Calculated properties

formula & symmetry & functional & result \\
\hline
Fe16Al6GeO32 & P1 & DFT (r2SCAN) & net magnetic moment 1.16 μB/atom \\
BeMgPN₃ & No. 9 & hybrid DFT (HSE06) & bulk modulus in HSE06 200 GPa; shear modulus in HSE06 131 GPa; Young's modulus in HSE06 322 GPa \\